Simulation summary

[r2SCAN] V_Ge near the SiO2/Si0.75Ge0.25(110) interface with Si0.75Ge0.25 coherently strained to Si, 6.8 Å into the Si0.75Ge0.25 from interface 1, at a site bonded to 1 Ge + 3 Si (remark: one site in one model; shallow levels aren't counted; a nearby site is lower; a lower state of another sort isn't counted): q(E_F = E_VBM), Si0.75Ge0.25 = 0.00 e, stable charge state at the CBM of Si0.75Ge0.25 = -2 e
[TASK] B on Si's site near the interface of HfO2/SiO2 on Si0.75Ge0.25(001) strained to Si, 0.0 Å into the Si0.75Ge0.25 from interface 1, the upper (001) face of Si0.75Ge0.25 against SiO2 (remark: one site in one model; shallow levels aren't counted): q(E_F = E_VBM), Si0.75Ge0.25 = 0.00 e, stable charge state at the CBM of Si0.75Ge0.25 = -1 e